Computed values

compound, space group, theory, energy of mixing from Nb3AsP2 and Ta3AsP2 in the Fdd2 structure [meV/atom]
Ta2NbAsP2, Cc, r²SCAN+SOC, -0.371